First-principles data

- HfVH₄ (R-3m), neutral Hf-on-vanadium antisite defect, 24-atom cell, from the pure elements: PBE energy of formation -0.89 eV
- Co2P (I4/mmm), neutral Co vacancy, under +1.5% of biaxial strain in the (001) plane, 24-atom cell, Co-rich: PBEsol energy of formation 1.61 eV